## MnRuSi2 (space group P21)
PBEsol+DMFT results
largest local d moment surviving at long times in the paramagnet: 1.207 μB
max. instantaneous d moment: 2.219 μB
quasiparticle mass enhancement factor m*/mb: 2.178

## NbMo (space group Pm-3m)
PBEsol results
mean atomic volume: 16.3 Å3/atom

## BaRhIrSn2 (space group I-4m2)
mBEEF results
near-Fermi-level density of states (DOS, window half-width ≈ 0.2 eV): 0.354 states/eV per atom

## Cs2CuIrBr6 (space group Fm-3m), same cell size and shape as Cs2CuIrCl6
HSE06 results
calculated bandgap: 1.36 eV

## C2F6Hg2O6S2 (space group P-1), at a pressure of 6 GPa
LDA results
remark: doubtful
average electron effective mass: 3.48 m₀

## VMo3S7Se (space group Cm), -3% uniaxial strain along [001], other dimensions held
r2SCAN+D3(BJ) results
near-Fermi-level density of states (DOS, window half-width ≈ 0.4 eV): 0.302 states/eV per atom
elastic strain energy: 11.56 meV atom⁻¹
uniaxial stress σ (positive in tension): -7.068 GPa

## SnH2F2 (space group C2/c), at 4 GPa
rev-vdW-DF2 results
remark: doubtful
average electron effective mass: 0.84 m₀

## Mo5Ru3Ni2 (space group Cm), at 5 GPa
PBEsol results
calculated bandgap: 0.00 eV

## MoCo4Al5 (space group P4/mmm)
r2SCAN results
second-order elastic constant C44: 149.8 GPa
ν_VRH: 0.260
longitudinal sound velocity vl (polycrystalline): 7.295 km s⁻¹
transverse acoustic velocity vT in polycrystalline form: 4.152 km s⁻¹
ΘD (elastic): 600.0 K

## Ti3Mo2Al (space group P4/mmm), at 12 GPa
PBEsol results
mean atomic volume: 14.6 Å3/atom

## Ag6Co (space group R-3)
PBEsol results
wavenumber of the lowest-lying optical phonon at the Brillouin zone centre (negative if imaginary): 94.47 cm⁻¹

## In3Ga4Sb6As (space group Cm)
PET-OMat-S (machine-learned potential) results
formation energy: -0.13 eV per atom

## C14H8N2Se3 (space group Pca21), at 2 GPa
r2SCAN+D4 results
calculated Eg (direct): 1.410 eV

## Zn3InAlSe6 (space group R3), (0001) in-plane biaxial strain of +1.5%
HSE06 results
mean atomic volume: 25.7 Å3/atom

## Sc3Ir2Ag3 (space group P-62m)
PBEsol results
remark: without LO-TO splitting
ω_max(Γ): 276 cm⁻¹

## MoCr4Al (space group F-43m)
PET-OMat-S (machine-learned potential) results
formation energy: -0.05 eV per atom

## Lu2Bi4O9 (space group C2), same cell size and shape as La2Bi4O9
EV93 results
average electron effective mass: 0.79 m₀

## EuCo4As3 (space group P4/mmm), same cell size and shape as EuCo4P3
HSE06 results
calculated bandgap: 0.00 eV

## Pd2P (space group Cmc21)
PBEsol results
ΘD (elastic): 275.5 K

## C2H4Se2 (space group Pna21)
HSE06+D3(BJ) results
average electron effective mass: 2.09 m₀

## KRb3Li4Te4 (space group I4mm), (001) in-plane biaxial strain of -1.5%
HISS results
calculated bandgap: 3.44 eV

## Co4Cu3 (space group I4/mmm), -3% uniaxial strain along [100]
HSE06 results
calculated bandgap: 0.00 eV

## CsNaMnH6 (space group F-43m)
MACE-MPA-0 (machine-learned potential) results
formation energy: -0.09 eV per atom

## AgCu2S2O10 (space group C2/m), -2% uniaxial strain parallel to [010]
PBEsol results
mean atomic volume: 11.9 Å3/atom

## Rh3Co (space group Pm-3m), -0.75% uniaxial strain parallel to [110]
SevenNet-l3i5 (machine-learned potential) results
elastic strain energy: 0.694 meV atom⁻¹
uniaxial stress σ (positive in tension): -2.257 GPa

## ordered In0.8Ga0.2Sb (space group R-3m), at a pressure of 3 GPa
r2SCAN results
a: 4.202 angstrom
c-axis length: 51.06 angstrom
mass density: 7.258 g/cc
average nearest-neighbor distance ⟨dNN⟩: 2.942 angstrom
smallest first-neighbour distance of antimony: 2.852 angstrom
maximum first-shell bond length around antimony: 3.015 angstrom

## ScZrBi (space group I4/mmm)
vdW-DF2 results
formation energy: -0.34 eV per atom

## CuSn2O3 (space group P4mm)
r2SCAN+D3(BJ) results
formation energy: -1.10 eV per atom

## In2Ga3As2Bi3 (space group Imm2)
SevenNet-0 (machine-learned potential) results
mean atomic volume: 31.7 Å3/atom

## Sc2Y2GaAs5 (space group R-3m)
HSE06 results
calculated bandgap: 0.00 eV

## Rb2MoWCl12 (space group R-3m), biaxially strained by +4.5% in the (0001) plane, cell otherwise fixed
r2SCAN results
average nearest-neighbor distance ⟨dNN⟩: 2.479 angstrom
smallest first-neighbour distance of chlorine: 2.326 angstrom
maximum first-shell bond length around chlorine: 2.353 angstrom

## Pt2SbN3 (space group P21)
r2SCAN results
mass density: 10.33 g/cc
average nearest-neighbor distance ⟨dNN⟩: 1.780 angstrom
a: 5.858 angstrom
b-axis lattice constant: 5.072 angstrom
c-axis length: 6.077 angstrom
lattice parameter β (conventional cell): 99.60 deg